Calculated properties

- Sc8Ag4LiMg2Cu in #44: SOGGA11 (remark: doubtful: it includes the strain energy of another functional's geometry) energy relative to the composition-weighted average of Sc4Ag2MgCu and Sc4Ag2LiMg in their Amm2 forms 1.364 meV per atom